glassy SiO₂, one H2O molecule by transition-state theory on r2SCAN+rVV10 (remark: this method missed its lab check on average over such films; a learned potential made the glass; uncertain by an order of magnitude or more; a real film may be far more permeable; in some cells what the saddle joins is unconfirmed, or the barrier is only a lower bound for its path, or the gas only turns or shifts at the saddle, or one of the path's saddles is unconfirmed, so the barrier may be too low, or the top is approximate, as no saddle converged, or a lower path may be missing) → log10 of the permeability in mol/(m s Pa) (dilute gas, 200 °C, median over 5 cells) -17.4, log10 of the permeability in mol/(m s Pa) (dilute gas, 400 °C, median over 5 cells) -16.7, log10 of the permeability in mol/(m s Pa) (dilute gas, 900 °C, median over 5 cells) -15.8